First-principles data

Task: estimate the r²SCAN result for the (10-12) surface of Sr2PtGa3 (P-6m2) (ending in PtGa over Sr).
Answer: workfunction 3.33 eV

Q: What does r²SCAN give for a (101)-oriented Fe<sub>4</sub>Ga surface (No. 87) (half a plane of Fe termination above Fe, Fe and Ga)?
A: The workfunction is 3.91 eV.

Task: estimate the r2SCAN+rVV10 result for a (210)-oriented PtPb<sub>3</sub>Bi surface (No. 136) (2 Pb termination above Bi, half a plane of Pb, Bi, Pt, Pt and 2 Pb).
Answer: workfunction 3.96 eV

Q: What does r²SCAN give for the (101) surface of γ''-NbNi3 (I4/mmm) (ending in half a plane of Ni over Ni and Nb)?
A: The workfunction is 4.63 eV.

Q: What does r²SCAN give for the (001) surface of Y2IrAgC (P4/mmm) (ending in half a plane of IrAg over Y2C)?
A: The workfunction is 3.68 eV.

Task: estimate the r²SCAN result for a (111)-oriented CsCl-type HoRh surface (half a plane of Rh termination above Ho).
Answer: workfunction 3.34 eV

Q: What does r²SCAN give for a (001)-oriented LaPdAuGe<sub>2</sub> surface (No. 129) (half a plane of Au termination above Ge)?
A: The workfunction is 4.51 eV.

Q: What does r²SCAN give for a (10-11)-oriented C14 Laves phase TiFe<sub>2</sub> surface (No. 194) (TiFe termination above Fe)?
A: The workfunction is 3.96 eV.

Q: What does r²SCAN give for a (001)-oriented ZnCrN<sub>2</sub> surface (No. 33) (ZnCr termination above N)?
A: The workfunction is 2.91 eV.

Q: What does r²SCAN give for a (100)-oriented L21 YPd<sub>2</sub>In surface (half a plane of Pd termination above YIn)?
A: The workfunction is 4.09 eV.

Q: What does r²SCAN give for the (111) surface of ZrRuIrGa (F-43m) (ending in half a plane of Ru over Zr)?
A: The workfunction is 3.58 eV.

Task: estimate the r²SCAN result for a (100)-oriented Cu<sub>7</sub>Ag surface (No. 225) (Cu<sub>3</sub>Ag termination above 4 Cu).
Answer: workfunction 4.42 eV

Q: What does r²SCAN give for a (001)-oriented Mg<sub>5</sub>Rh<sub>4</sub>Au surface (No. 123) (Mg termination above Rh)?
A: The workfunction is 3.16 eV.

Task: estimate the r²SCAN result for a (103)-oriented LaMnCoGe<sub>2</sub> surface (No. 119) (half a plane of Mn termination above Ge).
Answer: workfunction 3.67 eV

Task: estimate the r²SCAN result for the (211) surface of BaPd2P4 (I4/mmm) (ending in PdP over P).
Answer: workfunction 3.90 eV

Task: estimate the r²SCAN result for a (100)-oriented Mg<sub>3</sub>Ta<sub>2</sub>Al<sub>18</sub> surface (No. 227) (Mg (out of MgAl<sub>4</sub>) termination above 4 Al).
Answer: workfunction 4.20 eV